Computed values

the aqueous equilibrium [Ag(H2O)4]⁺ + C3H3N2⁻ ⇌ [Ag(C3H4N2)(OH)] + 3 H2O, ligand, in any protonation state: imidazole
functional: ωB97M-V/SMD//B3LYP-D4 with 12 explicit outer waters
remark: this method missed its lab check; the method's mean absolute error on like measurements is 1.8 log units
binding constant expressed as log10 K at 25 °C: 5.9
Δ_rG° at 25 °C: -33.9 kJ/mol

missing O atom near the interface of a SiO₂ film on Si(110), 2.6 Å deep in amorphous SiO₂ measured from interface 2, site bonded to 2 Si atoms, Fermi level at the VBM of Si, O₂ molecules as reservoir
functional: r2SCAN meta-GGA
remark: one site in one model; not checked against measurements
ΔH_f (q = 0): 5.23 eV

Mo(110)-(2×1) with 0.5 ML of O in threefold hollow sites, B atom (in BH2; bonded to 2 H, and to O of the surface) of reacted B2H6 (split into B2H5 (on Mo and O) and H (on Mo)), adsorbate coverage of 0.89 per nm²
functional: RPBE ΔSCF on r2SCAN+rVV10 geometries
remark: not checked against measurements; other products may be lower
B 1s binding energy shift with respect to B bound to 4 H and another B in gaseous B₂H₆ (adsorbate-free surface's work function added): -2.12 eV

monoclinic hafnium oxide (space group P2₁/c, No. 14), F substitutional on O, charge 0, spin 1/2, on the O site with 3 Hf at a mean 2.08 Å, about C1 symmetry, nucleus: Hf with 7 O at 2.04 to 2.25 Å, 3.53 Å from the atom with the most spin
functional: HSE06 hybrid DFT
remark: hardly checked against measurements for such a metal; the orbital term is left out, and may be large; the isotropic part lacks core polarization
isotropic hyperfine coupling constant of ¹⁷⁷Hf: 11.4 MHz
axial hyperfine constant b of hafnium-177 with A∥ = a + 2b: -0.35 MHz